Calculated properties

Calculations on Hf3Pd2Al3 (space group #189) with r2SCAN+SOC yield a V/N of 18.2 Å3/atom.
With PBEsol, we obtain for ScAgHfS4 (space group #74) (under uniaxial strain of -1% in the [010] direction) a V/N of 21.1 Å3/atom.
Calculations on C8H8OSe2 (space group #2) with rVV10 yield a V/N of 10.8 Å3/atom.
Calculations on Y8ON (space group #5) ((010)-plane biaxial strain: -1.5%) with PET-OMat-S (machine-learned potential) yield a V/N of 28.6 Å3/atom.
Calculations on HfV2SnS8 (space group #10) with BEEF-vdW (remark: doubtful: it relaxed to a cell whose proportions differ from the given one's by over 8%) yield a V/N of 22.2 Å3/atom.
Calculations on HgMoF6 (space group #225) with rev-vdW-DF2 (remark: doubtful) yield a V/N of 35.1 Å3/atom.
With Stillinger-Weber (force field), we obtain for ordered HgSe0.6Te0.4 (space group #44) a V/N of 30.3 Å3/atom.
With PBEsol, we obtain for SrLaZn2Si2 (space group P-3m1) (+2.25% biaxial strain in the (0001) plane) a V/N of 23.0 Å3/atom.
With PBEsol, we obtain for Sr2GeO2Te2 (space group #12) (P = 1.5 GPa) a V/N of 21.9 Å3/atom.
With r²SCAN, we obtain for Ti2ZnN (space group #166) (under uniaxial strain of +1.6% in the [1-100] direction) a V/N of 13.1 Å3/atom.
Calculations on CsTlF2 (space group #38) with HSE06 yield a V/N of 26.9 Å3/atom.
With HSE06, we obtain for SrAg3 (space group #62) a V/N of 24.4 Å3/atom.